Compound & Space group & System & Method & Remark & Result & measured \\
\hline
Fe₂PtNi & Pmmm, no. 47 & +2.4% axial strain in the [010] direction & DFT-PBEsol & - & mean atomic volume 12.3 Å3/atom & - \\
AgAlAs2P2 & C2 & at 0.5 GPa & DFT-PBEsol & - & lattice parameter along the a axis 10.19 angstrom; b-axis lattice constant 4.306 angstrom; unit-cell parameter c 7.164 angstrom; mass per unit volume 4.751 g/cc; mean nearest-neighbour (NN) spacing 2.367 angstrom; shortest Al–X distance (X in the first shell) 2.401 angstrom & - \\
ZrGeSi2O8 & C2/m & +0.8% biaxial strain in the (001) plane & DFT-r2SCAN & - & mean atomic volume 9.5 Å3/atom & - \\
HgZnS₂ & P3m1, no. 156 & - & DFT-PBEsol & - & mean atomic volume 22.2 Å3/atom & - \\
B2 MnPd & - & +1% axial strain in the [001] direction & PET-OMat-S (machine-learned potential) & - & E(ε) − E(0) 0.013 meV per atom; uniaxial stress (+ tensile, − compressive) -0.042 GPa & - \\
anatase TiO2 & I41/amd & +0.8% biaxial strain in the (100) plane & B3LYP & - & computed Eg (direct) 4.123 eV & unstrained TiO2 (anatase, I41/amd): smallest direct gap = 3.5 eV \\
1T-platinum diselenide & - & biaxially strained by -0.75% in the (0001) plane & DFT (LDA) & without LO-TO splitting & top zone-centre optical mode 223 1/cm & - \\
WMoS₃Se & P3m1, no. 156 & - & GW (G0W0 from PBEsol) & - & computed Eg (direct) 2.116 eV & - \\
Ca₂TiZrO₆ & P4/mmm, no. 123 & - & DFT-PBE & - & formation energy per atom -3.09 eV atom⁻¹ & - \\
InAl2P3 & Pmm2 & - & DFT-PBE & - & mean atomic volume 22.5 Å3/atom & - \\
BiSe₃ & P4/mmm, no. 123 & - & PET-OMAD-S (machine-learned potential) & - & elastic constant C44 7.75 GPa; VRH Poisson's ratio 0.380; longitudinal wave speed cL in a polycrystal 3.551 km s⁻¹; isotropic aggregate VS 1.563 km s⁻¹; Debye temperature (elastic) 179.8 K & - \\
Lu2InGaO6 & P-3m1 & - & DFT-PBEsol & - & CBM effective mass 0.22 m_0 & - \\
InBSb₂ & P3m1, no. 156 & - & DFT-PBEsol & - & mean atomic volume 25.2 Å3/atom & - \\
Mg6ZnO7 & R-3m & +1.2% biaxial strain in the (0001) plane & DFT-PBE & - & lattice parameter along the a axis 3.050 angstrom; unit-cell parameter c 51.38 angstrom; mass per unit volume 3.891 g/cc; mean nearest-neighbour (NN) spacing 2.139 angstrom; shortest Mg–X distance (X in the first shell) 2.124 angstrom; largest Mg–ligand distance in the first coordination shell 2.143 angstrom & - \\
zinc germanium nitride & R3m, no. 160 & biaxially strained by -1.6% in the (0001) plane & DFT-PBEsol & - & ε⊥ (normal to the (0001) plane) 0.869 % & - \\
TaAg₃ & Pm3̄m, no. 221 & +1.5% axial strain in the [111] direction & DFT-PBE & - & computed band gap 0.00 eV & - \\
WMo & R3̄m, no. 166 & - & DFT (LDA) & doubtful: the k-mesh, or the interpolation on it, may be too coarse & density of electronic states g(E) within roughly 0.2 eV on either side of the Fermi level 0.786 states/eV per atom; average Fermi velocity 6.807 10⁵ m/s & - \\
InAlNSb & P3m1, no. 156 & +2% axial strain in the [0001] direction & DFT (LDA) & doubtful & E(ε) − E(0) 3.470 meV per atom & - \\
ZnHgSeTe & P3m1, no. 156 & - & Stillinger-Weber (force field) & - & bulk modulus B 53 GPa & - \\
LuAuH₂F₂ & R3m, no. 160 & - & PET-MAD-S 1.6+D3(BJ) (machine-learned potential) & - & mean atomic volume 14.5 Å3/atom & - \\
SnSSe & P2/m, no. 10 & +1% axial strain in the [001] direction & PBE+D3(BJ) & doubtful: the pseudopotential, basis or grid may have caused an error & lowest ω_opt(Γ) (< 0 if imaginary) 61.40 1/cm & - \\
LiNiP₂O₇ & C2, no. 5 & biaxially strained by +1.6% in the (100) plane & AM05 & - & density of electronic states g(E) within roughly 0.4 eV on either side of the Fermi level 0.369 states/eV per atom; spin polarization around the Fermi energy -1.48 %; highest spin magnetic moment among all atomic sites 0.858 μB & - \\
Li₂GeMoO₆ & R3̄, no. 148 & - & PET-OMat-S (machine-learned potential) & - & mean atomic volume 9.8 Å3/atom & - \\
PdNi6AgIn4 & Pmm2 & +0.75% biaxial strain in the (001) plane & DFT-PBE & - & density of electronic states g(E) within roughly 0.4 eV on either side of the Fermi level 0.754 states/eV per atom; E(ε) − E(0) 1.062 meV per atom; mean biaxial stress (tension positive) 1.216 GPa & - \\
CoCO3 & R-3c & - & DFT-PBE & not the ground state & net magnetization 0.60 μB/atom & - \\
LaNdB₈C₄ & I4/mmm, no. 139 & - & DFT (LDA) & not the ground state & density of electronic states g(E) within roughly 0.4 eV on either side of the Fermi level 0.712 states/eV per atom; spin polarization around the Fermi energy 61.86 %; highest spin magnetic moment among all atomic sites 3.099 μB & - \\
LaLuAl₂O₆ & I4̄2m, no. 121 & at 6 GPa & HSE06@PBE & - & computed Eg (direct) 5.650 eV & - \\
Ag₂CuSb & P3m1, no. 156 & at 2.5 GPa & PET-OMAD-S (machine-learned potential) & - & mean atomic volume 17.5 Å3/atom & - \\
CoNi₃Si₄ & Pm, no. 6 & - & GFN1-xTB (tight binding) & doubtful: it relaxed to a cell whose proportions differ from the given one's by over 8% & mean atomic volume 13.3 Å3/atom & - \\
EuBaHfTiO6 & F-43m & -3% biaxial strain in the (001) plane & DFT-PBE & - & highest spin magnetic moment among all atomic sites 6.566 μB; E(ε) − E(0) 29.91 meV per atom; mean biaxial stress (tension positive) -12.33 GPa & - \\
CdI2-type magnesium iodide & P3̄m1, no. 164 & - & SevenNet-0+D3(BJ) (machine-learned potential) & - & G_VRH 7.62 GPa; Hill-averaged Young's modulus 19.66 GPa; elastic constant C11 41.09 GPa; elastic constant C12 15.87 GPa; elastic constant C13 6.19 GPa; elastic constant C33 18.07 GPa & - \\
SnSi4C5 & P3m1 & - & GFN1-xTB (tight binding) & - & lowest ω_opt(Γ) (< 0 if imaginary) 87.95 1/cm & - \\